Computed values

crystal; symmetry; system; theory; remark; result
amorphous mixed oxide of indium, gallium and zinc in the atomic proportions 4:1:1; -; "O atom (bonded to 2 In, 1 Ga and 1 Zn; 3.65 Å from the defect) at an O vacancy holding one H (charge -1; as H on metal; the missing O was bonded to 3 In and 1 Ga; nearest metals In at 2.2 Å, In at 2.2 Å, Ga at 2.6 Å, In at 2.9 Å and In at 3.0 Å)"; r²SCAN; "not checked against measurements; a learned potential made the glass; metals trap two of the electrons, and in HSE06 such forms are almost never as stable as charge +1; includes a lasting rearrangement of the glass; without the cell's charged background, about 0.2 eV higher per unit of positive charge; with the core hole its sign may differ"; "O 1s binding energy shift in the initial-state approximation, relative to the O mean in the pristine film 0.84 eV; initial-state O 1s core-level binding energy shift relative to the same atom in the defect-free structure -0.06 eV"
rock-salt ZrN; No. 225; Cᵢ diffusion, path: the lowest for long-range travel; r²SCAN; not checked against measurements; "lowest eigenvalue of the saddle-point elastic dipole tensor relative to the orientation-averaged ground state (positive for lattice expansion) -1.7 eV; second-largest eigenvalue of the migration dipole tensor P_sad − ⟨Pgs⟩, ground state averaged over its orientations, positive sign for dilation 2.8 eV; highest principal value of the activation elastic dipole tensor (saddle point minus orientation-averaged ground state, positive for expansion) 2.8 eV"